Computed values

Task: estimate the r2SCAN result for Dy3ScS6 (space group Ia-3).
Answer: density 4.94 g cm⁻³ and decomposition energy ΔEd (compound minus competing phases) 12 meV/atom

Task: estimate the r2SCAN+rVV10 result for thiogallate-type cadmium aluminum sulfide.
Answer: E_f -1.2 eV per atom

Task: estimate the r2SCAN result for FePt₃Ga₄ (space group R3).
Answer: compression modulus 158 GPa

Q: What does RPBE give for Sr5Te2S3 (space group R-3m) (compare: mixture)?
A: The GGA-RPBE atomic volume is 32.86 A^3/atom and the energy of formation E_f at the RPBE level is -1.905 eV per atom.

Q: What does the study of adsorption in HSE06 (starting from r2SCAN's structures) give for the (1 1 1) Cu₇Ge surface (space group Fm-3m)?
A: The HSE06-calculated hydrogen adsorption energy ΔE_H is -0.66 eV, the HSE06-calculated sulfur adsorption energy ΔE_S is -1.16 eV and the E_ads(H) − E_ads(S) (HSE06) is 0.51 eV.

Q: What does HSE06 give for MgNi₇Ge₄O₁₆ (space group R-3m)?
A: The density is 5.85 g cm⁻³ and the decomposition energy ΔEd (compound minus competing phases) is -1 meV/atom.

Q: What does r2SCAN+rVV10 give for Mg₅Te₄S (space group I-4m2)?
A: The cell volume per atom is 31 A^3/atom.

Q: What does HSE06 give for NaSrMoReO₈ (space group I-4)?
A: The theoretical band-gap energy is 4.8 eV.

Q: What does HSE06 give for Ga₄Ge₃O₁₂ (space group Pnma)?
A: The minimum vertical separation between the two lowest conduction bands near the CBM (HSE06, up to 5 eV) is 0.52 eV.

Q: What does r2SCAN+U give for Y₆TiV₅O₂₄ (space group I-4m2)?
A: The shear modulus μ is 48 GPa and the elastic modulus is 129 GPa.

Q: What does r2SCAN give for Hf₇ZrO₁₆ (space group I-4m2)?
A: The shear modulus μ is 64 GPa and the elastic modulus is 174 GPa.

Q: What does r2SCAN+U give for Sc₇W₃O₂₀ (space group P2₁2₁2)?
A: The cell volume per atom is 12 A^3/atom.

Q: What does r2SCAN+rVV10 give for Li₃As₄O₁₂ (space group P-1)?
A: The shear modulus μ is 52 GPa and the elastic modulus is 133 GPa.

Q: What does HSE06 give for KBa₂BiI₂ (space group P4/mmm)?
A: The theoretical min. direct gap is 0.63 eV and the theoretical band gap with SOC is 0.08 eV.

Q: What does r2SCAN give for the (12-32) Sc₃GaO₆ surface (space group R-3)?
A: The γ_surf is 1.6 J/m2.

Q: What does r2SCAN+U give for the (113) surface of Ni4PtO6 (space group Fddd) (remark: may be polar)?
A: The γ_surf is 1.5 J/m2.